First-principles data

We ran HSE06//r2SCAN+rVV10 on the removal of one surface atom as SiHBr(g) on initially unpassivated, dimerized silicon (100) in the buckled p(2×2) structure, after taking up 5.1 HBr per nm² by adsorption (cell area 1.18 nm²) (remark: not checked against measurements; a rebuilt layer, which a real surface needn't reach; an upper bound) and found that its removal energy (at the easiest site found, with any ligands taken from the surface) is 3.75 eV.
When the removal of one surface atom as H2O(g) on HCl-treated amorphous HfO<sub>2</sub> with 5.0 HCl/nm² adsorbed on a surface that started with 6.7 OH/nm² (cell area 1.20 nm²) is calculated with rev-vdW-DF2//r2SCAN+rVV10 (remark: not checked against measurements; a rebuilt layer, which a real surface needn't reach; an upper bound; one patch of a glass that a learned potential made), the removal energy (at the easiest site found, with any ligands taken from the surface) is 0.73 eV.
When the removal of one surface atom as Ru(g) on initially bare Ru(0001), after adsorbing 11.9 S per nm² (0.76 nm² cell) is calculated with rev-vdW-DF2//r2SCAN+rVV10 (remark: not checked against measurements; a rebuilt layer, which a real surface needn't reach; an upper bound), the removal energy (at the easiest site found, with any ligands taken from the surface) is 7.59 eV.
When the removal of one surface atom as H2O(g) on surface-fluorinated bixbyite In<sub>2</sub>O<sub>3</sub>(111) (3.4 × 10¹⁴ bridging F/cm²) after HF uptake of 4.5 × 10¹⁴ cm⁻² (cell area 1.78 nm²) is calculated with rev-vdW-DF2//r2SCAN+rVV10 (remark: not checked against measurements; a rebuilt layer, which a real surface needn't reach; an upper bound), the removal energy (at the easiest site found, with any ligands taken from the surface) is 1.04 eV.
When the removal of one surface atom as SiF4(g) on a-Si<sub>3</sub>N<sub>4</sub> with mixed NH<sub>2</sub>/NH termination (restructured, HF uptake of 6.9 molecules nm⁻²) (cell area 1.16 nm²) is calculated with rev-vdW-DF2//r2SCAN+rVV10 (remark: not checked against measurements; a rebuilt layer, which a real surface needn't reach; an upper bound; one patch of a glass that a learned potential made), the removal energy (at the easiest site found, with any ligands taken from the surface) is 3.95 eV.
We ran HSE06//r2SCAN+rVV10 on the removal of one surface atom as GaBr3(g) on initially adsorbate-free β-Ga<sub>2</sub>O<sub>3</sub>(010) surface in a rearranged configuration, at an adsorbed HBr loading of 7.3/nm² (cell area 1.37 nm²) (remark: not checked against measurements; a rebuilt layer, which a real surface needn't reach; an upper bound) and found that its removal energy (at the easiest site found, with any ligands taken from the surface) is 0.59 eV.
We ran RPBE//r2SCAN+rVV10 on the removal of one surface atom as CuBr2(g) on initially bare Cu(100), after adsorbing 7.9 Br per nm² (1.01 nm² cell) (remark: not checked against measurements; an upper bound) and found that its removal energy (at the easiest site found, with any ligands taken from the surface) is 1.43 eV.
When the removal of one surface atom as Ti(g) on initially bare TiN(100), after replacing 8.4 N per nm² by 2 O each (cell area 0.71 nm²) is calculated with rev-vdW-DF2//r2SCAN+rVV10 (remark: not checked against measurements; a rebuilt layer, which a real surface needn't reach; an upper bound), the removal energy (at the easiest site found, with any ligands taken from the surface) is 8.62 eV.
We ran HSE06//r2SCAN+rVV10 on the removal of one surface atom as SF4(g) on monolayer MoS2, after adsorbing 2.9 F per nm² (1.40 nm² cell) (remark: not checked against measurements; a rebuilt layer, which a real surface needn't reach; an upper bound) and found that its removal energy (at the easiest site found, with any ligands taken from the surface) is 7.17 eV.
When the removal of one surface atom as H2O(g) on otherwise bare anatase TiO<sub>2</sub>(101) slab carrying 2.6 adsorbed HCl per nm² (cell area 1.16 nm²) is calculated with RPBE//r2SCAN+rVV10 (remark: not checked against measurements; an upper bound), the removal energy (at the easiest site found, with any ligands taken from the surface) is 0.56 eV.
When the removal of one surface atom as Al(g) on clean Al(110) surface after uptake of 2.2 N atoms/nm² (cell area 0.90 nm²) is calculated with RPBE//r2SCAN+rVV10 (remark: not checked against measurements; a rebuilt layer, which a real surface needn't reach; an upper bound), the removal energy (at the easiest site found, with any ligands taken from the surface) is 3.32 eV.
We ran r2SCAN+rVV10 on the removal of one surface atom as ZnCl2(g) on a-InGaZnO<sub>4</sub> with surface OH (rearranged structure) after OH → Cl exchange at 6.9 sites/nm² (cell area 1.16 nm²) (remark: not checked against measurements; a rebuilt layer, which a real surface needn't reach; an upper bound; one patch of a glass that a learned potential made) and found that its removal energy (at the easiest site found, with any ligands taken from the surface) is 3.52 eV.
When the removal of one surface atom as H2O(g) on hydroxylated rutile SnO2(110), with 4.7 terminal OH and 4.7 bridging OH per nm², after adsorbing 0.8 HF per nm² (cell area 1.29 nm²) is calculated with RPBE//r2SCAN+rVV10 (remark: not checked against measurements; an upper bound; sensitive to the slab's thickness), the removal energy (at the easiest site found, with any ligands taken from the surface) is 0.27 eV.
When the removal of one surface atom as MoF6(g) on clean Mo(110) surface after uptake of 28.6 F atoms/nm² (cell area 0.84 nm²) is calculated with r2SCAN+rVV10 (remark: not checked against measurements; a rebuilt layer, which a real surface needn't reach; an upper bound), the removal energy (at the easiest site found, with any ligands taken from the surface) is 2.70 eV.
When the removal of one surface atom as Si(g) on bare Si0.5Ge0.5(100), with buckled dimers (p(2×2)) (1.23 nm² cell) is calculated with rev-vdW-DF2//r2SCAN+rVV10 (remark: not checked against measurements; an upper bound; one random arrangement of the alloy), the removal energy (at the easiest site found, with any ligands taken from the surface) is 5.21 eV.
We ran rev-vdW-DF2//r2SCAN+rVV10 on the removal of one surface atom as AlCl3(g) on HCl/α-Al<sub>2</sub>O<sub>3</sub>(0001) adsorption system (15.3 molecules nm⁻², initially clean surface) (cell area 1.37 nm²) (remark: not checked against measurements; a rebuilt layer, which a real surface needn't reach; an upper bound) and found that its removal energy (at the easiest site found, with any ligands taken from the surface) is 0.82 eV.
When the removal of one surface atom as AlH3(g) on bare NiAl(110) following hydrogen adsorption, 17.3 × 10¹⁴ cm⁻² H added (cell area 0.92 nm²) is calculated with RPBE//r2SCAN+rVV10 (remark: not checked against measurements; an upper bound), the removal energy (at the easiest site found, with any ligands taken from the surface) is 2.44 eV.
When the removal of one surface atom as AuBr3(g) on initially bare Au(100), after adsorbing 17.8 Br per nm² (1.34 nm² cell) is calculated with rev-vdW-DF2//r2SCAN+rVV10 (remark: not checked against measurements; a rebuilt layer, which a real surface needn't reach; an upper bound), the removal energy (at the easiest site found, with any ligands taken from the surface) is 1.55 eV.
When the removal of one surface atom as Ti(g) on rearranged form of bare C54-TiSi2(001), after adsorbing 5.1 H per nm² (cell area 1.57 nm²) is calculated with rev-vdW-DF2//r2SCAN+rVV10 (remark: not checked against measurements; an upper bound), the removal energy (at the easiest site found, with any ligands taken from the surface) is 6.89 eV.
We ran HSE06//r2SCAN+rVV10 on the removal of one surface atom as GeI2(g) on Ge(111), with one H on each top Ge atom, after replacing 4.8 H per nm² by I (1.25 nm² cell) (remark: not checked against measurements; an upper bound) and found that its removal energy (at the easiest site found, with any ligands taken from the surface) is 3.69 eV.
We ran r2SCAN+rVV10 on the removal of one surface atom as RuH2(g) on bare RuAl(110) following hydrogen adsorption, 23.9 × 10¹⁴ cm⁻² H added (cell area 1.00 nm²) (remark: not checked against measurements; an upper bound; r2SCAN+rVV10's magnetism here may be an artefact) and found that its removal energy (at the easiest site found, with any ligands taken from the surface) is 6.37 eV.
When the removal of one surface atom as SiF4(g) on OH-terminated a-SiO<sub>2</sub> with 5.5 HF/nm² adsorbed (rearranged structure) (cell area 1.45 nm²) is calculated with RPBE//r2SCAN+rVV10 (remark: not checked against measurements; a rebuilt layer, which a real surface needn't reach; an upper bound; one patch of a glass that a learned potential made), the removal energy (at the easiest site found, with any ligands taken from the surface) is 2.26 eV.
When the removal of one surface atom as IrF(g) on clean Ir(111) surface after uptake of 3.9 F atoms/nm² (cell area 0.76 nm²) is calculated with RPBE//r2SCAN+rVV10 (remark: not checked against measurements; an upper bound), the removal energy (at the easiest site found, with any ligands taken from the surface) is 6.71 eV.
We ran RPBE//r2SCAN+rVV10 on the removal of one surface atom as ZnF2(g) on fluorinated wurtzite ZnO(0001), with 5.6 bridging F per nm², after replacing 0.9 O per nm² by 2 F each (1.08 nm² cell) (remark: not checked against measurements; a rebuilt layer, which a real surface needn't reach; an upper bound; the polar slab has an unscreened field) and found that its removal energy (at the easiest site found, with any ligands taken from the surface) is 2.70 eV.